| compound | symmetry | functional | result |
|---|---|---|---|
| SrLa₂Ag₃ | P4/mmm, no. 123 | DFT-r2SCAN | ωp (E ∥ a) 4.7 eV; plasma energy along the c axis 3.5 eV |
| L12 MnNi₃ | Pm3̄m, no. 221 | DFT-PBEsol | ħω_p (majority spin) 4.4 eV; N(EF) for majority spin 0.51 per eV per atom; electron-phonon coupling strength in the majority-spin channel 0.14; λtr (majority spin) 0.14; ħω_p (minority spin) 2.8 eV; N(EF) for minority spin 0.45 per eV per atom |
| La4RuRh2 | C2/m | DFT-r2SCAN | Drude plasma energy 2.6 eV; ⟨v_F²⟩^(1/2) 0.39 ×10⁶ m/s; electronic density of states N(EF) for both spin directions 0.46 per eV per atom; EPC constant λ 0.40; electron-phonon coupling parameter for transport 0.40; median phonon energy weighted by α_tr²F(ω)/ω 8.7 meV |
| SrRh₂As₂ | P2₁/c, no. 14 | DFT-PBEsol | Drude plasma energy 2.4 eV; ⟨v_F²⟩^(1/2) 0.37 ×10⁶ m/s; ω_log 13 meV; Allen–Dynes root-mean-square phonon frequency ω2 16 meV; electron-phonon coupling constant λ times mean square phonon energy 84 meV²; phonon energy ħω where cumulative λ(ω) reaches λ/2 13 meV |
| thiospinel CuRh₂S₄ | - | DFT-r2SCAN | Drude plasma energy 1.9 eV; ⟨v_F²⟩^(1/2) 0.18 ×10⁶ m/s; electronic density of states N(EF) for both spin directions 0.73 per eV per atom; EPC constant λ 0.63; electron-phonon coupling parameter for transport 0.65; median phonon energy weighted by α_tr²F(ω)/ω 16 meV |
| zeta-Fe2N-type W₂C | - | DFT-r2SCAN | Drude plasma energy 5.1 eV; ⟨v_F²⟩^(1/2) 0.51 ×10⁶ m/s; electronic density of states N(EF) for both spin directions 0.47 per eV per atom; EPC constant λ 0.77; electron-phonon coupling parameter for transport 0.77; median phonon energy weighted by α_tr²F(ω)/ω 16 meV |
| LaNi₄Si | Cmmm, no. 65 | DFT-r2SCAN | Drude plasma energy 3.9 eV; ⟨v_F²⟩^(1/2) 0.35 ×10⁶ m/s; electronic density of states N(EF) for both spin directions 0.67 per eV per atom; EPC constant λ 0.35; electron-phonon coupling parameter for transport 0.37; median phonon energy weighted by α_tr²F(ω)/ω 18 meV |
| DyPd₂Ge₂ | I4/mmm, no. 139 | DFT-r2SCAN | Drude plasma energy 5.5 eV; ⟨v_F²⟩^(1/2) 0.69 ×10⁶ m/s; electronic density of states N(EF) for both spin directions 0.44 per eV per atom; EPC constant λ 0.53; electron-phonon coupling parameter for transport 0.56; median phonon energy weighted by α_tr²F(ω)/ω 9.5 meV |